{"compound": "gas-phase dissociative ionization e⁻ + SiF2(NMe2) → SiF2 + NMe2⁺ (rearranged) + 2 e⁻", "method": "ωB97M-V//ωB97X-D3(BJ)", "remark": "not checked against measurements", "thermochemical threshold Eth(0 K) [eV]": 7.61}